When a single Pd vacancy on Si-terminated PdSi(100) (MnP type) (ideal cut) is calculated with PBEsol + transition-state theory with r2SCAN vibrations (remark: the same calculation in r2SCAN missed its lab check on pure metals' adatoms; its lowest form is Si vacancy plus Si on Pd's site; another, rearranged cut of this plane is lower; this ideal face wouldn't be stable in equilibrium), the log10 of the surface-defect hopping diffusivity in cm²/s at 300 °C, parallel to [010] is -11.6.
We ran PBEsol + transition-state theory with r2SCAN vibrations on the Si adatom on MoSi₂(101) (C11b phase, Si-terminated) (ideal cut, lowest-energy termination) (remark: the same calculation in r2SCAN missed its lab check on pure metals' adatoms; this ideal face wouldn't be stable in equilibrium) and found that its log10 of the surface-defect hopping diffusivity in cm²/s at 300 °C, parallel to [010] is -6.3.
We ran RPBE + transition-state theory with r2SCAN vibrations on the Si vacancy on the Si/W-terminated (103) surface of C11b WSi₂ (ideal cut) (remark: the same calculation in r2SCAN missed its lab check on pure metals' adatoms; this ideal face wouldn't be stable in equilibrium) and found that its log10 of the surface-defect hopping diffusivity in cm²/s at 300 °C, parallel to [010] is -8.8.